DFT results

2H-aluminum nitride, N self-interstitial complexed with Si replacing Al, charge +1, spin 1/2, about Cs symmetry, nucleus: N with 1 N at 1.35 Å and 3 Al at 1.88 to 1.96 Å, 1.35 Å from the atom with the most spin
functional: r²SCAN on HSE06 geometries
¹⁴N nuclear quadrupole coupling constant: -4.41 MHz
atomic spin population (Voronoi partitioning): 0.318 electrons